DFT results

* Au4Ca2GaGe3 (P-4m2, No. 115), at 8 GPa: SCAN (remark: doubtful: the average over energy may be far from the value at the Fermi level itself, and can even change the other way) density of states within about 0.2 eV of the Fermi level 0.343 states/eV per atom
* Se3Ta2 (P21/m, No. 11), +3% biaxial strain in the (001) plane: LAK density of states within about 0.2 eV of the Fermi level 0.368 states/eV per atom
* ordered In0.75Ga0.25Te0.75Se0.25 (Cm, No. 8), -0.75% uniaxial strain along [010]: LDA density of states within about 0.2 eV of the Fermi level 0.419 states/eV per atom
* orthorhombic chromium monoboride, +4.5% shear strain between [001] and [100]: r2SCAN+rVV10 density of states within about 0.2 eV of the Fermi level 0.600 states/eV per atom, mean Fermi velocity 3.639 10⁵ m/s, energy relative to the unstrained cell 15.74 meV/atom, shear stress 13.70 GPa
* Ba2RuFeO6 (Fm-3m): PBEsol density of states within about 0.2 eV of the Fermi level 0.840 states/eV per atom, spin polarisation near the Fermi level 29.65 %, largest spin moment on one atom 3.730 μB
* Rb2Sc2Bi2S (I4/mmm): r2SCAN-L density of states within about 0.2 eV of the Fermi level 0.213 states/eV per atom
* Au4PtZn4 (I4/mmm, No. 139): PBEsol density of states within about 0.2 eV of the Fermi level 0.339 states/eV per atom
* OsRuZr8 (P-1, No. 2), +1.6% uniaxial strain along [001]: PBEsol density of states within about 0.2 eV of the Fermi level 1.123 states/eV per atom, energy relative to the unstrained cell 2.703 meV/atom, uniaxial stress, positive in tension 2.501 GPa
* Au3Ca2In2Pd (P3m1, No. 156): r2SCAN+SOC density of states within about 0.2 eV of the Fermi level 0.457 states/eV per atom
* IrMo2Pt5 (Amm2, No. 38), -2% biaxial strain in the (001) plane: SOGGA density of states within about 0.2 eV of the Fermi level 0.881 states/eV per atom, energy relative to the unstrained cell 21.35 meV/atom, mean in-plane stress, positive in tension -11.72 GPa
* Al3CoTa4 (Cm, No. 8): r2SCAN density of states within about 0.2 eV of the Fermi level 0.493 states/eV per atom, spin polarisation near the Fermi level -7.45 %, largest spin moment on one atom 1.914 μB
* D022 zirconium trialuminide (I4/mmm, No. 139): PBEsol density of states within about 0.2 eV of the Fermi level 0.345 states/eV per atom, mean Fermi velocity 5.898 10⁵ m/s, shear modulus (Hill average) 87.18 GPa, Young's modulus (Hill average) 206.2 GPa, elastic constant C11 194.2 GPa, elastic constant C12 91.95 GPa; vs expt.: ZrAl3 (tetragonal, I4/mmm): Young's modulus 196 GPa